First-principles data

vdW-DF2 gives SiH2I2/RuAl(110), clean surface (adsorbed as the whole molecule, 1.00 per square nanometre) (remark: at best metastable, as a reacted form is lower in r2SCAN+rVV10) a shortest bond from adsorbate I to surface Ru of 2.95 angstrom.
rev-vdW-DF2 predicts that EtI adsorbed on Ru(0001), with a quarter layer of O in hcp hollows (2×2) (adsorbed as the whole molecule, 0.99 per square nanometre) has a shortest bond from adsorbate I to surface Ru of 2.72 angstrom.